DFT results

We ran r2SCAN+U on Ba₂LaMoO₆ [P2₁/c, #14] and found that its heat of formation is -2.99 eV atom⁻¹.